compound, symmetry, system, functional, remark, result
V2Sn2S5Se3, Pm, "As substituting for Se (site 2 of 3), 1 in 6", DFT (LDA), "doubtful: the cells may differ in a second way, such as a distortion that only some of them made, so their differences needn't come from the stated change", average DOS within approximately ±0.4 eV of the Fermi level 0.490 states/eV per atom; spin polarisation of the electronic states near the Fermi level 48.00 %
PtIn6, P4/mmm, "Pd substituting for Pt, 1 in 4", AM05, doubtful: it includes the strain energy of another functional's geometry, substitution energy 0.11 eV